DFT results

Ag₄S₃ in I4₁/amd by LDA -> DOS near EF (about ±0.4 eV) 0.388 states/eV per atom